Simulation summary

formula, system, method, remark, result
amorphous indium gallium zinc oxide with an atomic ratio of In:Ga:Zn = 5:1:3, "O atom (neighbours In at 2.16 Å (which has 4 O), In at 2.17 Å (5 O), In at 2.23 Å (6 O), In at 2.23 Å (6 O); 3.74 Å from the defect) at an O vacancy (charge +1; the missing O was bonded to 4 In; nearest metals In at 2.0 Å, In at 2.3 Å, In at 2.4 Å, In at 2.6 Å and In at 3.7 Å)", HSE06 on r²SCAN geometries, a learned potential made the glass; it may ionize in a larger cell; this form is never the stable one in HSE06, spin-up minus spin-down s-electron count in the atomic PAW sphere 0.004 electrons; l = 1 projected spin population in the atom's PAW augmentation sphere 0.042 electrons
amorphous Ga-Zn mixed oxide with a molar Ga-to-Zn ratio of 1:2, "Zn atom (neighbours O at 1.93, 1.95, 2.01 and 2.10 Å; nearest metal Zn at 2.76 Å; 5.08 Å from the defect) at an O vacancy (charge +1; the missing O was bonded to 1 Ga and 3 Zn; nearest metals Ga at 1.9 Å, Zn at 2.2 Å, Zn at 2.3 Å, Zn at 2.5 Å and Zn at 3.5 Å)", HSE06 on r²SCAN geometries, a learned potential made the glass; it may ionize in a larger cell; this form is never the stable one in HSE06, spin-up minus spin-down s-electron count in the atomic PAW sphere 0.005 electrons; l = 1 projected spin population in the atom's PAW augmentation sphere 0.004 electrons; d-orbital spin population in the atom's PAW sphere 0.001 electrons
amorphous In-Ga mixed oxide with a molar In-to-Ga ratio of 1:5, "Ga atom (neighbours O at 1.85, 1.89, 1.92, 1.97 and 2.11 Å; nearest metal Ga at 2.91 Å; 4.99 Å from the defect) at an O vacancy (charge +1; the missing O was bonded to 1 In and 3 Ga; nearest metals Ga at 1.9 Å, Ga at 2.2 Å, Ga at 2.3 Å, In at 2.5 Å and Ga at 3.4 Å)", r2SCAN, a learned potential made the glass; this form is never the stable one in HSE06, spin-up minus spin-down s-electron count in the atomic PAW sphere 0.006 electrons; l = 1 projected spin population in the atom's PAW augmentation sphere 0.004 electrons; d-orbital spin population in the atom's PAW sphere 0.001 electrons
amorphous indium gallium zinc oxide with an atomic ratio of In:Ga:Zn = 1:2:1, "O atom (neighbours Ga at 1.91 Å (which has 4 O), Ga at 1.95 Å (4 O), In at 2.23 Å (5 O), In at 2.30 Å (4 O); 2.88 Å from the defect) at an O vacancy (charge +1; the missing O was bonded to 3 In and 1 Ga; nearest metals In at 2.4 Å, In at 2.4 Å, In at 2.6 Å, Ga at 2.9 Å and Zn at 3.1 Å)", LAK on r²SCAN geometries, a learned potential made the glass; it may ionize in a larger cell; this form is never the stable one in HSE06, spin-up minus spin-down s-electron count in the atomic PAW sphere 0.014 electrons; l = 1 projected spin population in the atom's PAW augmentation sphere 0.066 electrons
amorphous indium gallium zinc oxide with an atomic ratio of In:Ga:Zn = 3:2:1, "Zn atom (neighbours O at 1.93, 1.96 and 2.05 Å; nearest metal Ga at 2.48 Å; 2.25 Å from the defect) at an O vacancy (charge +1; the missing O was bonded to 1 In, 1 Ga and 2 Zn; nearest metals Ga at 1.9 Å, Zn at 2.2 Å, Zn at 2.2 Å, In at 2.4 Å and In at 3.5 Å)", LAK on r²SCAN geometries, a learned potential made the glass; it may ionize in a larger cell; this form is never the stable one in HSE06, spin-up minus spin-down s-electron count in the atomic PAW sphere 0.075 electrons; l = 1 projected spin population in the atom's PAW augmentation sphere 0.075 electrons; d-orbital spin population in the atom's PAW sphere 0.007 electrons
amorphous In-Ga-Zn oxide (In:Ga:Zn = 1:4:1), "Ga atom (neighbours O at 1.83, 1.86, 1.86 and 1.89 Å; nearest metal Ga at 2.82 Å; 2.0 Å from the defect) at an O vacancy (charge +1; the missing O was bonded to 1 In and 2 Ga; nearest metals Ga at 1.8 Å, Ga at 2.0 Å, In at 3.1 Å, Ga at 3.2 Å and Zn at 3.3 Å)", HSE06 on r²SCAN geometries, a learned potential made the glass; this form is never the stable one in HSE06, spin-up minus spin-down s-electron count in the atomic PAW sphere 0.006 electrons; l = 1 projected spin population in the atom's PAW augmentation sphere 0.012 electrons; d-orbital spin population in the atom's PAW sphere 0.009 electrons
low-density a-InGaZnO₄ (ρ = 5.24 g/cm³), "In atom (neighbours O at 2.07, 2.07, 2.11, 2.12 and 2.32 Å; nearest metal Zn at 2.96 Å; 5.73 Å from the defect) at an O vacancy holding one H (charge 0; as H on metal; the missing O was bonded to 2 In and 2 Zn; nearest metals In at 2.1 Å, Zn at 2.4 Å, In at 2.4 Å, Zn at 2.6 Å and Ga at 4.1 Å)", LAK on r²SCAN geometries, a learned potential made the glass; this form is never the stable one in HSE06, spin-up minus spin-down s-electron count in the atomic PAW sphere 0.003 electrons; l = 1 projected spin population in the atom's PAW augmentation sphere 0.001 electrons; d-orbital spin population in the atom's PAW sphere 0.001 electrons
amorphous indium gallium zinc oxide with an atomic ratio of In:Ga:Zn = 2:1:3, "In atom (neighbours O at 2.08, 2.08, 2.12, 2.15 and 2.33 Å; nearest metal Ga at 3.00 Å; 4.99 Å from the defect) at an O vacancy (charge +1; the missing O was bonded to 1 In and 2 Zn; nearest metals Zn at 1.5 Å, In at 2.0 Å, Zn at 2.6 Å, Zn at 3.3 Å and Zn at 3.4 Å)", r2SCAN, a learned potential made the glass; it may ionize in a larger cell; this form is never the stable one in HSE06, spin-up minus spin-down s-electron count in the atomic PAW sphere 0.003 electrons; l = 1 projected spin population in the atom's PAW augmentation sphere 0.001 electrons; d-orbital spin population in the atom's PAW sphere 0.000 electrons
amorphous Ga-Zn mixed oxide with a molar Ga-to-Zn ratio of 1:5, "Zn atom (neighbours O at 1.95, 1.98 and 2.04 Å; H at 1.69 Å; nearest metal Zn at 2.74 Å; 1.69 Å from the defect) at interstitial H (charge 0; as H on metal; nearest metals Zn at 1.7 Å, Zn at 1.7 Å, Ga at 2.9 Å, Zn at 3.0 Å and Zn at 3.1 Å)", LAK on r²SCAN geometries, a learned potential made the glass; the structure isn't a minimum in HSE06; this form is never the stable one in HSE06, spin-up minus spin-down s-electron count in the atomic PAW sphere 0.002 electrons; l = 1 projected spin population in the atom's PAW augmentation sphere 0.020 electrons; d-orbital spin population in the atom's PAW sphere 0.028 electrons
amorphous In-Ga-Zn oxide (In:Ga:Zn = 5:1:6), "In atom (neighbours O at 2.11, 2.12, 2.13, 2.15 and 2.25 Å; nearest metal Zn at 2.99 Å; 2.02 Å from the defect) at an O vacancy holding one H (charge 0; as H on metal; the missing O was bonded to 2 In and 2 Zn; nearest metals In at 1.8 Å, In at 2.0 Å, In at 2.5 Å, Zn at 2.5 Å and Zn at 2.8 Å)", HSE06 on r²SCAN geometries, a learned potential made the glass; it may ionize in a larger cell; this form is never the stable one in HSE06, spin-up minus spin-down s-electron count in the atomic PAW sphere 0.031 electrons; l = 1 projected spin population in the atom's PAW augmentation sphere 0.031 electrons; d-orbital spin population in the atom's PAW sphere 0.012 electrons
amorphous In-Zn mixed oxide with a molar In-to-Zn ratio of 1:5, "O atom (neighbours Zn at 1.90 Å (which has 3 O), Zn at 2.04 Å (4 O), Zn at 2.07 Å (4 O), In at 2.25 Å (5 O); 2.16 Å from the defect) at an O vacancy (charge +1; the missing O was bonded to 4 Zn; nearest metals Zn at 1.9 Å, Zn at 1.9 Å, Zn at 2.0 Å, Zn at 2.1 Å and Zn at 3.5 Å)", LAK on r²SCAN geometries, a learned potential made the glass; it may ionize in a larger cell; this form is never the stable one in HSE06, spin-up minus spin-down s-electron count in the atomic PAW sphere 0.005 electrons; l = 1 projected spin population in the atom's PAW augmentation sphere 0.039 electrons
amorphous indium gallium zinc oxide with an atomic ratio of In:Ga:Zn = 1:3:2, "O atom (neighbours Ga at 1.82 Å (which has 3 O), Ga at 1.86 Å (4 O), Zn at 1.90 Å (4 O); 3.04 Å from the defect) at an O vacancy (charge +1; the missing O was bonded to 2 Ga and 1 Zn; nearest metals Ga at 1.9 Å, Ga at 1.9 Å, Zn at 2.8 Å, Ga at 3.2 Å and Ga at 3.3 Å)", r2SCAN, a learned potential made the glass; this form is never the stable one in HSE06, spin-up minus spin-down s-electron count in the atomic PAW sphere 0.003 electrons; l = 1 projected spin population in the atom's PAW augmentation sphere 0.060 electrons
amorphous In-Ga mixed oxide with a molar In-to-Ga ratio of 3:1, "In atom (neighbours O at 2.02, 2.10, 2.20, 2.21 and 2.26 Å; nearest metal Ga at 3.16 Å; 2.41 Å from the defect) at an O vacancy (charge +1; the missing O was bonded to 3 In and 1 Ga; nearest metals Ga at 1.9 Å, In at 2.1 Å, In at 2.4 Å, In at 2.5 Å and In at 3.7 Å)", r2SCAN, a learned potential made the glass; this form is never the stable one in HSE06, spin-up minus spin-down s-electron count in the atomic PAW sphere 0.002 electrons; l = 1 projected spin population in the atom's PAW augmentation sphere 0.000 electrons; d-orbital spin population in the atom's PAW sphere 0.002 electrons
amorphous In-Zn mixed oxide with a molar In-to-Zn ratio of 1:1, "In atom (neighbours O at 2.11, 2.21, 2.22, 2.51 and 2.60 Å; nearest metal Zn at 3.08 Å; 1.88 Å from the defect) with the most spin in its sphere at an O vacancy (charge +1; the missing O was bonded to 4 In; nearest metals In at 1.9 Å, In at 2.2 Å, In at 2.7 Å, In at 2.7 Å and Zn at 3.1 Å)", r2SCAN, a learned potential made the glass; it may ionize in a larger cell; this form is never the stable one in HSE06, spin-up minus spin-down s-electron count in the atomic PAW sphere 0.112 electrons; l = 1 projected spin population in the atom's PAW augmentation sphere 0.050 electrons; d-orbital spin population in the atom's PAW sphere 0.003 electrons
amorphous indium gallium zinc oxide with an atomic ratio of In:Ga:Zn = 3:1:1, "In atom (neighbours O at 2.10, 2.13, 2.18, 2.18 and 2.21 Å; nearest metal Ga at 3.00 Å; 2.24 Å from the defect) at an O vacancy (charge +1; the missing O was bonded to 4 In; nearest metals In at 2.1 Å, In at 2.2 Å, In at 2.6 Å, In at 2.6 Å and In at 3.7 Å)", HSE06 on r²SCAN geometries, a learned potential made the glass; it may ionize in a larger cell; this form is never the stable one in HSE06, spin-up minus spin-down s-electron count in the atomic PAW sphere 0.032 electrons; l = 1 projected spin population in the atom's PAW augmentation sphere 0.020 electrons; d-orbital spin population in the atom's PAW sphere 0.006 electrons
amorphous indium gallium zinc oxide with an atomic ratio of In:Ga:Zn = 2:1:1, "O atom (neighbours Ga at 1.90 Å (which has 4 O), In at 2.11 Å (4 O), In at 2.17 Å (5 O); 2.44 Å from the defect) at an O vacancy (charge +1; the missing O was bonded to 3 In and 1 Zn; nearest metals In at 2.1 Å, Zn at 2.2 Å, In at 2.3 Å, In at 2.5 Å and Ga at 3.3 Å)", r2SCAN, a learned potential made the glass; it may ionize in a larger cell; this form is never the stable one in HSE06, spin-up minus spin-down s-electron count in the atomic PAW sphere 0.010 electrons; l = 1 projected spin population in the atom's PAW augmentation sphere 0.022 electrons